With SOGGA11, we obtain for SrOsFeO$_6$ in #162 (remark: not the ground state) a density of states within about 0.4 eV of the Fermi level of 0.468 states/eV per atom, a spin polarisation near the Fermi level of -17.79 % and a largest spin moment on one atom of 2.129 μB.
With r2SCAN meta-GGA, we obtain for Pd$_2$Pt$_6$Ga in #44 a density of states within about 0.2 eV of the Fermi level of 0.964 states/eV per atom.